Calculated properties

Ca2CrTaO6 (P21/c); r2SCAN+U; heat of formation -3.20 eV/atom
hexagonal Zr5Sn3S (P6_3/mcm, #193); r²SCAN; heat of formation -0.98 eV/atom
tetragonal Tl4TeCl2 (I-42d, #122); r2SCAN+rVV10; heat of formation -0.81 eV/atom
orthorhombic Ti2ZnN (Cmcm, #63); r²SCAN; heat of formation -1.18 eV/atom
NiRh2O4 (I41md); r2SCAN+U; heat of formation -1.00 eV/atom
Pb15Zr16TiO48 (P1); r²SCAN; heat of formation -2.73 eV/atom
Mg15Hf48BiN16 (Fmm2); r²SCAN; heat of formation -0.75 eV/atom
monoclinic BiSe2 (C2/m, #12); vdW-DF-cx; heat of formation -0.30 eV/atom
Ba4DyO(BO3)3 (Cm); r2SCAN+rVV10; heat of formation -3.13 eV/atom
monoclinic Ag2MgGeS4 (Pc, #7); r2SCAN+rVV10; heat of formation -0.64 eV/atom
monoclinic SnBr4 (P2_1/c, #14); r2SCAN+rVV10; heat of formation -0.74 eV/atom; vs measured: formation enthalpy = -94.8 kcal/mol (298 K)
monoclinic Li4C3 (C2/m, #12); r²SCAN; heat of formation -0.10 eV/atom